{"formula": "InSbSe", "sg": "No. 8", "xc": "r2SCAN and r2SCAN+rVV10", "largest linear electro-optic coefficient [pm/V]": 9.60, "maximum electro-optic figure of merit n³r [pm/V]": 336, "largest electro-optic n³r normalised to the permittivity along the field [pm/V]": 22.6}